When the (0001) surface of Sb₄Se₃ (space group R-3m, no. 166) is calculated with r2SCAN+D4, the work function Φ is 4.74 eV.

When the (130) surface of Ti₂MgO₄ (space group Cmcm, no. 63) is calculated with DFT-PBEsol, the work function Φ is 2.24 eV.

We ran DFT-r2SCAN on the (02-21) surface of Ru₃Ti₄ (space group R-3, no. 148) and found that its work function Φ is 3.69 eV.

When the (401) surface of Ti₅O₇ (space group C2/m, no. 12) is calculated with DFT-r2SCAN, the work function Φ is 2.75 eV.

When the (001) surface of OsCaO₃ (space group Pnma, no. 62) is calculated with DFT-r2SCAN, the work function Φ is 4.76 eV.

We ran DFT-r2SCAN on the (001) surface of RuSn₂Ba₄O₁₀ (space group I4/mmm, no. 139) and found that its work function Φ is 2.12 eV.

When the (116) surface of Pt₁₁Ge₆ (space group P-4m2, no. 115) is calculated with DFT-PBEsol, the work function Φ is 5.05 eV.

When the (110) surface of Y2CoRu (space group Fm-3m) is calculated with DFT-r2SCAN, the work function Φ is 3.46 eV.

When the (0001) surface of Zr₂KO₃ (space group P6₃/mmc, no. 194) is calculated with DFT-r2SCAN, the work function Φ is 2.75 eV.

We ran DFT-r2SCAN on the (10-11) surface of Ni₄LaB (space group P6/mmm, no. 191) (spin polarisation off) and found that its work function Φ is 3.37 eV.

We ran DFT-r2SCAN on the (100) surface of GaPt (space group P2₁3, no. 198) and found that its work function Φ is 4.62 eV.

We ran DFT-r2SCAN on the (012) surface of Zr3Ni (space group Pnma) (no spin) and found that its work function Φ is 3.41 eV.

We ran DFT-r2SCAN on the (111) surface of Mo₇Nb (space group P4/mmm, no. 123) and found that its work function Φ is 4.11 eV.

When the (103) surface of Ru₂PrSi₂ (space group P4/nmm, no. 129) is calculated with DFT-r2SCAN, the work function Φ is 4.00 eV.

When the (103) surface of SnInPdRhBa (space group P4/nmm, no. 129) is calculated with DFT-r2SCAN, the work function Φ is 3.48 eV.

When the (112) surface of Zn₁₂As₇Te₂ (space group C2/m, no. 12) is calculated with DFT-r2SCAN, the work function Φ is 5.12 eV.